Simulation summary

formula  space group  case  method  remark  result
BaAl₄ (100)  I4/mmm, no. 139  9.2 Å thick  RPBE  doubtful: it includes the strain energy of another functional's geometry  surface energy 0.68 J/m²
GeCSi₆  R3, no. 146  As-on-Ge substitution, 1 out of 4  DFT (PBEsol)  doubtful  density of states within about 0.4 eV of the Fermi level 0.208 states/eV per atom
rock-salt RbF  Fm-3m  (001) surface, 8.4 Å film  WC  -  ionization energy 5.75 eV
AlZn3  P63/mmc  -  DFT (PBEsol)  -  density 6.277 g/cm³; mean distance to the nearest neighbour 2.695 Å; lattice constant a 5.412 Å; lattice constant c 4.655 Å; mean distance from Al to its 12 nearest neighbours 2.757 Å; mean distance from Zn to its 12 nearest neighbours 2.754 Å
MoN (112̄0)  P6₃/mmc, no. 194  4.3 Å thick  DFT (PBE)  -  density of states within about 0.2 eV of the Fermi level 0.475 states/eV per atom
Ga4SbAs2P  P-42m  -  DFT (r2SCAN)  -  electron effective mass 0.06 electron masses
SnGeSTe  R3m, no. 160  -  HSE06@PBE  -  computed smallest direct gap 0.259 eV
ordered Cd₀.₂₅Hg₀.₇₅Se  P4̄3m, no. 215  -  PET-OMat-S (machine-learned potential)  -  formation energy -0.30 eV per atom
Cd₃Hg₃S₂Se₄  P3m1, no. 156  neutral missing Hg atom (site 1 of 3), supercell size: 36 atoms  DFT (LDA)  doubtful: the moment doesn't fit the electron count, so bands are partly filled on this k-mesh  computed gap between filled and empty levels 0.000 eV
CrMnO₄  Cmmm, no. 65  neutral Mn-on-Cr antisite defect, supercell size: 24 atoms  DFT (PBEsol)  -  density of states within about 0.4 eV of the Fermi level 0.350 states/eV per atom; spin polarisation near the Fermi level -49.45 %; net spin moment of the cell 2.951 μB; largest spin moment on one atom 2.508 μB
Sr₂NbTiO₆  P4/mmm, no. 123  neutral missing O atom (next to 1 Nb and 1 Ti), supercell size: 30 atoms  LAK  -  density of states within about 0.4 eV of the Fermi level 0.274 states/eV per atom
Co₅O₈  F4̄3m, no. 216  Cu-on-Co substitution (4-fold site), 1 out of 10  DFT (PBEsol)  -  substitution energy 0.62 eV
MgZn₃S₃Te  P3m1, no. 156  I-on-Te substitution, 1 out of 4  DFT (PBEsol)  -  substitution energy 0.83 eV
CuAu-type In₀.₅Ga₀.₅As  -  -  DFT (PBEsol)  -  lattice constant a 4.152 Å; lattice constant c 5.912 Å
ordered MoS₀.₅Se₁.₅  P2/m, no. 10  two-dimensional (2D) nanosheet, 3L  HSE06@PBE  doubtful  electron affinity 3.61 eV
NiFe (001)  Pmma, no. 51  12.9 Å thick  PET-OMat-S (machine-learned potential)  -  surface energy 2.06 J/m²